Calculated properties

| crystal | space group | functional | DOS(EF) [per eV per atom] |
|---|---|---|---|
| Mn₃Pt₄Zn | Pmmm, no. 47 | DFT (r2SCAN) | 0.16 |
| CoCu₂Sc₄Zn | R-3m, no. 166 | DFT (r2SCAN) | 0.63 |
| NiRh₃ | Pmmm, no. 47 | DFT (r2SCAN) | 1.39 |
| Mg₂PdZn | Cmcm, no. 63 | DFT (r2SCAN) | 0.34 |
| La₄PdSn₈ | Pmm2, no. 25 | DFT (r2SCAN) | 0.37 |
| Sc4AuC2As | P-6m2 | DFT (r2SCAN) | 0.56 |
| NiSiTh | I4₁md, no. 109 | DFT (r2SCAN) | 0.76 |
| BCo₃Sn | Pm-3m, no. 221 | DFT (r2SCAN) | 0.39 |
| NbP₂Pd | Pnma, no. 62 | DFT (r2SCAN) | 0.22 |
| NiPtScZn | I-4m2, no. 119 | DFT (r2SCAN) | 0.33 |
| Ca2In9Sn | P4/mmm | DFT (r2SCAN) | 0.41 |
| KYCuS3 | P21/m | r2SCAN+rVV10 | 0.54 |
| GaIrPdZr | I-4m2, no. 119 | DFT (r2SCAN) | 0.18 |
| Au₈ScZn₄ | I4/mmm, no. 139 | DFT (r2SCAN) | 0.33 |
| YZrCu | Cmcm | DFT (r2SCAN) | 1.12 |
| CuZnZr | P6₃/mmc, no. 194 | DFT (r2SCAN) | 0.54 |
| Au₄Ca₃ | R-3, no. 148 | DFT (r2SCAN) | 0.37 |
| LaRh3In2 | P6/mmm | DFT (r2SCAN) | 0.59 |
| trogtalite (cobalt diselenide) | - | DFT (r2SCAN) | 0.26 |
| Hf₂Ni₉Sc | R-3m, no. 166 | DFT (r2SCAN) | 0.81 |
| Ag₃S₄Si | Pmn2₁, no. 31 | DFT (r2SCAN) | 0.69 |
| Pt₂SnTi | Cmcm, no. 63 | DFT (r2SCAN) | 0.47 |
| Hf₂N₄Zr₃ | P-3m1, no. 164 | DFT (r2SCAN) | 0.45 |
| B₃MoNb | Cmcm, no. 63 | DFT (r2SCAN) | 0.33 |